When an O atom (bonded to 3 Ga at 1.85 to 1.92 Å) in a-InGaZnO₄ at a low density of 5.24 g/cm³ (defect-free, quenched sample 2) is calculated with DFT-r2SCAN (remark: such values missed their lab check; a learned potential made the glass), the ¹⁷O quadrupolar coupling constant C_Q is 5.90 MHz and the asymmetry parameter of the nuclear quadrupole interaction is 0.15.